(11-20)-oriented trigonal Y3AuZn2 surface (space group P-3m1), 5.0 Å thick by HSE06 (remark: doubtful: it includes the strain energy of another functional's geometry) → surface energy γ 1.1 J/m²
(010)-oriented orthorhombic Sc6Ir5Pt surface (space group Cmmm), 19.9 Å thick by HISS → work function Φ 4.0 eV